PBE gives the orthorhombic TaW2 (010) surface in Fmmm (4.6 Å film) a density of states within about 0.2 eV of the Fermi level of 1.181 states/eV per atom. PBE predicts that a 2D sheet of GaS has an ionization energy of 6.05 eV.